With RPBE, we obtain for W on Ag's site in Ag (Fm-3m) a local moment of the impurity atom of 2.1 μ_B and a defect-induced change in total magnetic moment of 2.9 μ_B. Calculations on a substitutional vanadium dopant in tantalum metal (Im$\bar{3}$m) with r2SCAN yield a local moment of the impurity atom of 1.5 μ_B and a defect-induced change in total magnetic moment of 1.5 μ_B. Calculations on Zr$_{\mathrm{Ni}}$ in nickel with PBEsol yield a local moment of the impurity atom of -0.1 μ_B and a defect-induced change in total magnetic moment of -4.4 μ_B. Calculations on In$_{\mathrm{Co}}$ in α-cobalt with RPBE yield a local moment of the impurity atom of -0.1 μ_B and a defect-induced change in total magnetic moment of -3.2 μ_B. Calculations on Mn$_{\mathrm{Ir}}$ in iridium with PBEsol yield a local moment of the impurity atom of 2.3 μ_B and a defect-induced change in total magnetic moment of 1.8 μ_B. With PBEsol, we obtain for a substitutional vanadium dopant in gold a local moment of the impurity atom of 2.2 μ_B and a defect-induced change in total magnetic moment of 3.1 μ_B. With PBEsol, we obtain for Mn on Al's site next to a vacancy of Al in Al (Fm-3m) (in the lowest form on its migration path) a local moment of the impurity atom of 2.0 μ_B and a defect-induced change in total magnetic moment of 2.0 μ_B. Calculations on Mn$_{\mathrm{Pt}}$ in platinum with PBEsol yield a local moment of the impurity atom of 3.6 μ_B and a defect-induced change in total magnetic moment of 4.3 μ_B.